formula & symmetry & system & theory & remark & result \\
\hline
NiPtAl2 & P4/mmm & +1.6% uniaxial strain along [001] & GAM & - & cell volume per atom 13.5 Å3/atom \\
VCo3Al2 & P4/mmm, tetragonal & - & PBEsol & - & ΔE_f -0.45 eV per atom \\
Ba2AuAs & R-3m, rhombohedral & - & PET-MAD-S 1.6+D3(BJ) (machine-learned potential) & without LO-TO splitting & maximum zone-center phonon frequency (no LO-TO splitting) 135 1/cm \\
InAl2Se3 & C2/m, monoclinic & on the lattice of InAl2Te3 & HSE06+D3(BJ) & - & computed lowest direct bandgap 1.877 eV \\
Zr2Cd & I4/mmm & - & LDA+SOC & - & DOS near E_F (about ±0.2 eV) 0.910 states/eV per atom; Fermi velocity averaged over the Fermi surface 3.215 10⁵ m/s \\
YTaGe & P4/nmm, tetragonal & on the lattice of YZrGe & r2SCAN & - & ρλ product along [001] 35.95 10⁻¹⁶ Ω m² \\
ScAgTe2 & P-4m2, tetragonal & - & BEEF-vdW & doubtful: it relaxed to a cell whose proportions differ from the given one's by over 8% & relative energy vs. the P-3m1 polymorph 29.11 meV per atom \\
LaPdGaSi & R3m & - & HISS & - & DOS near E_F (about ±0.2 eV) 0.318 states/eV per atom; Fermi velocity averaged over the Fermi surface 7.356 10⁵ m/s \\
BaTiN2 & I-42d & at 20 GPa & r2SCAN & - & length of lattice vector a 5.659 angstrom; unit cell dimension c 7.290 angstrom; volumetric mass density 6.066 g/cm³; average nearest-neighbor distance 2.059 angstrom; min. Ti–1NN distance 1.870 angstrom; longest Ti–X distance (X = first-shell neighbor) 1.870 angstrom \\
YScAu2Ge2 & P3m1, trigonal & - & SCAN & doubtful: it includes the strain energy of another functional's geometry & ΔE_f -1.03 eV per atom \\
Nb4N4S3O & P1, triclinic & - & r²SCAN+D3(BJ)-ATM & - & computed band gap E_g 0.00 eV \\
AgCa2GaSe4 & I-42m, tetragonal & - & PBEsol & - & lowest ω_opt(Γ) (< 0 if imaginary) 32.10 1/cm \\
Mg3CdO4 & Cmmm & at 5 GPa & PBEsol & - & cell volume per atom 10.1 Å3/atom \\
GaTaSe4 & P2/c, monoclinic & - & r2SCAN & - & ΔE_f -0.65 eV per atom \\
Cu2HgGeTe3Se & Cm, monoclinic & - & r2SCAN & - & average bond length from Te to its 4 closest atoms 2.651 angstrom \\
Cs2MoOI5 & I4mm, tetragonal & - & HSE06 & not the ground state & volumetric mass density 4.212 g/cm³; average nearest-neighbor distance 2.851 angstrom; length of lattice vector a 8.308 angstrom; unit cell dimension c 11.56 angstrom; average I-site bond length (first coordination sphere) 2.825 angstrom \\